Simulation summary

At the ωB97M-V//r2SCAN+rVV10 level, the reaction Ga* + Hacnac(g) → Ga(acnac)* + H* (on O) (acnac = 4-iminopent-2-en-2-olate) at a top Ga atom (originally bonded to 3 O) on Ga2O3(010) (β phase, bare surface) (1.37 nm² cell) (remark: not checked against measurements; the surface is metastable, as it has a lower form) shows a reaction energy of the ligand's uptake of -3.31 eV.
According to HSE06-D3(BJ)//r2SCAN+rVV10, the reaction ZrCl3* + F* + HCl(g) → ZrCl4* + HF(g) at a top Zr atom (originally bonded to 6 F) on β-ZrF4(-111) (1.80 nm² cell) (remark: not checked against measurements; a state may be metastable) has a reaction energy of the ligand's uptake of 0.71 eV.
According to ωB97M-V//r2SCAN+rVV10, the reaction Hf* + Cl* + H2(g) → HfH* + HCl(g) at a top Hf atom (originally bonded to 4 O and 3 Cl) on Cl-terminated m-HfO2(-111) (9.2 Cl nm⁻²) (1.31 nm² cell) (remark: not checked against measurements; includes the strain of a crowded layer; may include a rearrangement of the surface) has a reaction energy of the ligand's uptake of 0.70 eV.
According to r2SCAN+rVV10, the reaction Al* + F* + HNMe2(g) → Al(NMe2)* + HF(g) at the added Al atom (originally bonded to 5 F) on defective α-AlF3(01-12) surface with one AlF3 added as an ad-unit (1.92 nm² cell) (remark: not checked against measurements) has a reaction energy of the ligand's uptake of 0.37 eV.
According to r2SCAN+rVV10, the reaction Hf(HCOO)3* + F* + HCOOH(g) → Hf(HCOO)4* + HF(g) at a top Hf atom (originally bonded to 6 F) on amorphous HfF4 (a-HfF4) (1.39 nm² cell) (remark: not checked against measurements; one site of one small amorphous model) has a reaction energy of the ligand's uptake of 0.03 eV.
At the HSE06-D3(BJ)//r2SCAN+rVV10 level, the reaction Zr(C2H5)3* + F* + C2H6(g) → Zr(C2H5)4* + HF(g) at a top Zr atom (originally bonded to 6 F) on β-ZrF4 (100) surface (1.54 nm² cell) (remark: not checked against measurements) shows a reaction energy of the ligand's uptake of 3.93 eV.
According to r2SCAN+rVV10, the reaction In(OCH3)2* + F* + CH3OH(g) → In(OCH3)3* + HF(g) at a top In atom (originally bonded to 6 F) on InF3(01-12) slab (1.17 nm² cell) (remark: not checked against measurements) has a reaction energy of the ligand's uptake of 0.32 eV.
According to HSE06-D3(BJ)//r2SCAN+rVV10, the reaction HfH* + F* + SiH4(g) → HfH2* + SiH3F(g) at a top Hf atom (originally bonded to already come out onto the surface, 6.3 Å from its site, and has 6 F) on fluorinated monoclinic HfO2(-111) surface at a F coverage of 18.3 nm⁻² (in a rebuilt form of the surface, 1.31 nm² cell) (remark: not checked against measurements; the surface has many rebuilt forms, and lower ones may exist; the surface is metastable, as it has a lower form) has a reaction energy of the ligand's uptake of 0.87 eV.
At the r2SCAN+rVV10 level, the reaction Cd(hfac)* + F* + Hhfac(g) → Cd(hfac)2* + HF(g) at a top Cd atom (originally bonded to 7 F) on CdF2(111) slab (1.50 nm² cell) (remark: not checked against measurements) shows a reaction energy of the ligand's uptake of -0.39 eV.
At the HSE06-D3(BJ)//r2SCAN+rVV10 level, the reaction Al* + HCOOH(g) → Al(HCOO)* + H* (on O) at a top Al atom (originally bonded to 3 O) on clean amorphous Al2O3 surface (1.11 nm² cell) (remark: not checked against measurements; one patch of a glass that a learned potential made) shows a reaction energy of the ligand's uptake of -2.74 eV.
At the rev-vdW-DF2//r2SCAN+rVV10 level, the reaction La* + F* + Si(CH3)3(OCH3)(g) → La(OCH3)* + SiF(CH3)3(g) at a top La atom (originally bonded to 9 F) on LaF3(0001) slab (1.33 nm² cell) (remark: not checked against measurements) shows a reaction energy of the ligand's uptake of 0.00 eV.
At the r2SCAN+rVV10 level, the reaction Co* + Cl* + C2H6(g) → Co(C2H5)* + HCl(g) at a top Co atom (originally bonded to 5 Cl) on CoCl2(10-14) (1.49 nm² cell) (remark: not checked against measurements; another spin state is close in energy; its electronic state is in doubt) shows a reaction energy of the ligand's uptake of 2.43 eV.
According to ωB97M-V//r2SCAN+rVV10, the reaction Zn(NMe2)* + F* + HNMe2(g) → Zn(NMe2)2* + HF(g) at a top Zn atom (originally bonded to 5 F) on ZnF2(110) slab (1.65 nm² cell) (remark: not checked against measurements; a state may be metastable) has a reaction energy of the ligand's uptake of 1.01 eV.
According to HSE06-D3(BJ)//r2SCAN+rVV10, the reaction ZnCl2* + CO(g) → ZnCl2(CO)* at a top Zn atom (originally bonded to 3 O) on unmodified (10-10) surface of B4-type (wurtzite) ZnO (1.34 nm² cell) (remark: not checked against measurements; a state may be metastable) has a reaction energy of the ligand's uptake of -0.24 eV.
At the rev-vdW-DF2//r2SCAN+rVV10 level, the reaction Ni* + CO(g) → Ni(CO)* at the added Ni atom (originally bonded to 4 Cl) on NiCl2(10-14) plus one NiCl2 unit (1.44 nm² cell) (remark: not checked against measurements; another spin state is close in energy; its electronic state is in doubt) shows a reaction energy of the ligand's uptake of -1.22 eV.
According to RPBE//r2SCAN+rVV10, the reaction Ga(CH3)* + F* + CH4(g) → Ga(CH3)2* + HF(g) at a top Ga atom (originally bonded to 5 F) on fivefold site of GaF3(01-12) (2.01 nm² cell) (remark: not checked against measurements; a state may be metastable) has a reaction energy of the ligand's uptake of 1.32 eV.
At the HSE06-D3(BJ)//r2SCAN+rVV10 level, the reaction La(CH3)* + Cl* + CH4(g) → La(CH3)2* + HCl(g) at a top La atom (originally bonded to 8 Cl) on LaCl3(10-10) slab (1.96 nm² cell) (remark: not checked against measurements) shows a reaction energy of the ligand's uptake of 3.03 eV.
At the ωB97M-V//r2SCAN+rVV10 level, the reaction Al(C2H5)2* + F* + Zn(C2H5)2(g) → Al(C2H5)3* + ZnF(C2H5)(g) at a top Al atom (originally bonded to 4 F and 2 O) on amorphous AlOF (a-AlOF) (in a rebuilt form of the surface, 1.39 nm² cell) (remark: not checked against measurements; a state may be metastable; one site of one small amorphous model) shows a reaction energy of the ligand's uptake of 3.16 eV.
At the rev-vdW-DF2//r2SCAN+rVV10 level, the reaction Li* + F* + Hacac(g) → Li(acac)* + HF(g) at a top Li atom (originally bonded to 5 F) on LiF(100) (1.18 nm² cell) (remark: not checked against measurements) shows a reaction energy of the ligand's uptake of 1.05 eV.
According to rev-vdW-DF2//r2SCAN+rVV10, the reaction Sn(acac)3* + F* + Hacac(g) → Sn(acac)4* + HF(g) at a top Sn atom (originally bonded to 6 F) on SnF4(001) slab (1.65 nm² cell) (remark: not checked against measurements; a state is an ion pair, not a neutral adsorbed molecule; a state may be metastable; crowded by its periodic images) has a reaction energy of the ligand's uptake of 0.28 eV.
According to rev-vdW-DF2//r2SCAN+rVV10, the reaction CoCl2(CO)* + CO(g) → CoCl2(CO)2* at the added Co atom (originally bonded to 3 Co) on Co(0001) with one atom added on the surface (1.31 nm² cell) (remark: not checked against measurements; a state may be metastable) has a reaction energy of the ligand's uptake of -1.34 eV.
According to r2SCAN+rVV10, the reaction Y(hfac)* + Hhfac(g) → Y(hfac)2* + H* (on O) at a top Y atom (originally bonded to 5 O) on bare bixbyite Y2O3(111) (1.94 nm² cell) (remark: not checked against measurements; a state may be metastable) has a reaction energy of the ligand's uptake of -2.31 eV.
According to r2SCAN+rVV10, the reaction Sc(HCOO)* + HCOOH(g) → Sc(HCOO)2* + H* (on O) at a top Sc atom (originally bonded to 5 O) on adsorbate-free Sc2O3(111) (bixbyite) (1.67 nm² cell) (remark: not checked against measurements; a state may be metastable) has a reaction energy of the ligand's uptake of -1.45 eV.
According to rev-vdW-DF2//r2SCAN+rVV10, the reaction TiCl* + F* + HCl(g) → TiCl2* + HF(g) at a top Ti atom (originally bonded to 4 O and 2 F) on fluorinated anatase TiO2(101) (10.3 F nm⁻²) (1.16 nm² cell) (remark: not checked against measurements; a state may be metastable) has a reaction energy of the ligand's uptake of 0.34 eV.
At the r2SCAN+rVV10 level, the reaction In(SCH3)* + CH3SH(g) → In(SCH3)2* + H* (on O) at a top In atom (originally bonded to 5 O) on adsorbate-free In2O3(111) (bixbyite) (1.78 nm² cell) (remark: not checked against measurements; a state may be metastable) shows a reaction energy of the ligand's uptake of -1.59 eV.
According to HSE06-D3(BJ)//r2SCAN+rVV10, the reaction Zr* + PMe3(g) → Zr(PMe3)* at a top Zr atom (originally bonded to already come out onto the surface, 6.4 Å from its site, and has 6 F) on fluorinated monoclinic ZrO2(-111) surface at a F coverage of 18.0 nm⁻² (in a rebuilt form of the surface, 1.33 nm² cell) (remark: not checked against measurements; a state may be metastable; the surface has many rebuilt forms, and lower ones may exist; the surface is metastable, as it has a lower form) has a reaction energy of the ligand's uptake of -1.36 eV.